First-principles data

Q: What does r²SCAN give for YZrZn in Cmcm?
A: The partial DOS of Y 4d states at E_F per eV and Y atom is 0.78, the partial DOS of Zr 4d states at E_F per eV and Zr atom is 1.16 and the partial DOS of Zn 3d states at E_F per eV and Zn atom is 0.014.

Q: What does r²SCAN+rVV10 give for Bi₂Mg₂Ba₃Sb₂ in #12?
A: The partial DOS of Ba 5d states at E_F per eV and Ba atom is 0.086, the partial DOS of Bi 6s states at E_F per eV and Bi atom is 0.001, the partial DOS of Bi 6p states at E_F per eV and Bi atom is 0.056, the partial DOS of Sb 5s states at E_F per eV and Sb atom is 0.013 and the partial DOS of Sb 5p states at E_F per eV and Sb atom is 0.20.

Q: What does r²SCAN give for ZnPtRhHf in #216?
A: The partial DOS of Hf 5d states at E_F per eV and Hf atom is 0.57, the partial DOS of Rh 4d states at E_F per eV and Rh atom is 0.92, the partial DOS of Pt 5d states at E_F per eV and Pt atom is 0.41 and the partial DOS of Zn 3d states at E_F per eV and Zn atom is 0.008.

Q: What does r²SCAN give for ordered Ba₀.₂Sr₀.₈Mg in #123?
A: The partial DOS of Ba 5d states at E_F per eV and Ba atom is 1.09 and the partial DOS of Sr 4d states at E_F per eV and Sr atom is 1.01.

Task: estimate the r²SCAN result for Zn₂Pd₂Ti₃ in #166.
Answer: partial DOS of Ti 3d states at E_F per eV and Ti atom 0.98, partial DOS of Pd 4d states at E_F per eV and Pd atom 0.20 and partial DOS of Zn 3d states at E_F per eV and Zn atom 0.010

Task: estimate the r²SCAN result for GaRh₅Nb₂ in #55.
Answer: partial DOS of Nb 4d states at E_F per eV and Nb atom 0.23, partial DOS of Rh 4d states at E_F per eV and Rh atom 0.16, partial DOS of Ga 4s states at E_F per eV and Ga atom 0.016 and partial DOS of Ga 4p states at E_F per eV and Ga atom 0.074

Q: What does r²SCAN give for Ga₃Sc₂Si₂ in #12?
A: The partial DOS of Sc 3d states at E_F per eV and Sc atom is 0.49, the partial DOS of Ga 4s states at E_F per eV and Ga atom is 0.043, the partial DOS of Ga 4p states at E_F per eV and Ga atom is 0.14 and the partial DOS of Si 3p states at E_F per eV and Si atom is 0.14.

Task: estimate the r²SCAN result for CuNi₂Ti in #139.
Answer: partial DOS of Ti 3d states at E_F per eV and Ti atom 0.73, partial DOS of Ni 3d states at E_F per eV and Ni atom 0.23 and partial DOS of Cu 3d states at E_F per eV and Cu atom 0.11

Q: What does r²SCAN give for BeTa₂P in #11?
A: The partial DOS of Ta 5d states at E_F per eV and Ta atom is 0.68 and the partial DOS of P 3p states at E_F per eV and P atom is 0.090.

Q: What does r²SCAN give for Ir₅NbZr₆ in #65?
A: The partial DOS of Zr 4d states at E_F per eV and Zr atom is 0.39, the partial DOS of Nb 4d states at E_F per eV and Nb atom is 0.44 and the partial DOS of Ir 5d states at E_F per eV and Ir atom is 0.47.

Task: estimate the r²SCAN result for Sn₂Ag₃Mg₂ in #71.
Answer: partial DOS of Ag 4d states at E_F per eV and Ag atom 0.049, partial DOS of Sn 5s states at E_F per eV and Sn atom 0.060 and partial DOS of Sn 5p states at E_F per eV and Sn atom 0.56

Q: What does r²SCAN+rVV10 give for ZnY₈P₃Te₄ in #166?
A: The partial DOS of Y 4d states at E_F per eV and Y atom is 0.41, the partial DOS of Zn 3d states at E_F per eV and Zn atom is 0.006, the partial DOS of P 3p states at E_F per eV and P atom is 0.038, the partial DOS of Te 5s states at E_F per eV and Te atom is 0.003 and the partial DOS of Te 5p states at E_F per eV and Te atom is 0.060.

Task: estimate the r²SCAN result for BaLaZn2 in P4/mmm.
Answer: partial DOS of Ba 5d states at E_F per eV and Ba atom 0.63, partial DOS of La 5d states at E_F per eV and La atom 0.91, partial DOS of La 4f states at E_F per eV and La atom 0.14 and partial DOS of Zn 3d states at E_F per eV and Zn atom 0.007

Task: estimate the r²SCAN+rVV10 result for RhNiAc₄Br₂ in #10.
Answer: partial DOS of Ac 6d states at E_F per eV and Ac atom 0.65, partial DOS of Ac 5f states at E_F per eV and Ac atom 0.10, partial DOS of Ni 3d states at E_F per eV and Ni atom 0.080, partial DOS of Rh 4d states at E_F per eV and Rh atom 0.062 and partial DOS of Br 4p states at E_F per eV and Br atom 0.033

Q: What does r²SCAN give for GaPtMg₂Ba in #107?
A: The partial DOS of Ba 5d states at E_F per eV and Ba atom is 1.00, the partial DOS of Pt 5d states at E_F per eV and Pt atom is 0.22, the partial DOS of Ga 4s states at E_F per eV and Ga atom is 0.050 and the partial DOS of Ga 4p states at E_F per eV and Ga atom is 1.58.

Task: estimate the r²SCAN result for AgLa₂Ca in #71.
Answer: partial DOS of Ca 3d states at E_F per eV and Ca atom 0.41, partial DOS of La 5d states at E_F per eV and La atom 1.77, partial DOS of La 4f states at E_F per eV and La atom 0.14 and partial DOS of Ag 4d states at E_F per eV and Ag atom 0.093

Q: What does r²SCAN give for AlAgCu in #107?
A: The partial DOS of Cu 3d states at E_F per eV and Cu atom is 0.055, the partial DOS of Ag 4d states at E_F per eV and Ag atom is 0.040 and the partial DOS of Al 3p states at E_F per eV and Al atom is 0.27.

Q: What does r²SCAN give for Cu₅Pt₆ in #1?
A: The partial DOS of Pt 5d states at E_F per eV and Pt atom is 0.85 and the partial DOS of Cu 3d states at E_F per eV and Cu atom is 0.21.

Task: estimate the r²SCAN result for Sn₂NiAc in #63.
Answer: partial DOS of Ac 6d states at E_F per eV and Ac atom 0.49, partial DOS of Ac 5f states at E_F per eV and Ac atom 0.090, partial DOS of Ni 3d states at E_F per eV and Ni atom 0.57, partial DOS of Sn 5s states at E_F per eV and Sn atom 0.037 and partial DOS of Sn 5p states at E_F per eV and Sn atom 0.25

Q: What does r²SCAN give for Ba3Ca2Mg7 in R-3m?
A: The partial DOS of Ba 5d states at E_F per eV and Ba atom is 1.63 and the partial DOS of Ca 3d states at E_F per eV and Ca atom is 0.89.

Q: What does r²SCAN+rVV10 give for Au3Bi2Sb in Cmcm?
A: The partial DOS of Au 5d states at E_F per eV and Au atom is 0.11, the partial DOS of Bi 6s states at E_F per eV and Bi atom is 0.027, the partial DOS of Bi 6p states at E_F per eV and Bi atom is 0.59, the partial DOS of Sb 5s states at E_F per eV and Sb atom is 0.048 and the partial DOS of Sb 5p states at E_F per eV and Sb atom is 0.62.

Task: estimate the r²SCAN result for Zn₃Zr₂Ca in #123.
Answer: partial DOS of Ca 3d states at E_F per eV and Ca atom 0.40, partial DOS of Zr 4d states at E_F per eV and Zr atom 0.55 and partial DOS of Zn 3d states at E_F per eV and Zn atom 0.008

Task: estimate the r²SCAN+rVV10 result for Bi₅Au₄Mg in #12.
Answer: partial DOS of Au 5d states at E_F per eV and Au atom 0.059, partial DOS of Bi 6s states at E_F per eV and Bi atom 0.018 and partial DOS of Bi 6p states at E_F per eV and Bi atom 0.44

Q: What does r²SCAN give for SrRuSi2 in P21/m?
A: The partial DOS of Sr 4d states at E_F per eV and Sr atom is 0.34, the partial DOS of Ru 4d states at E_F per eV and Ru atom is 0.59 and the partial DOS of Si 3p states at E_F per eV and Si atom is 0.22.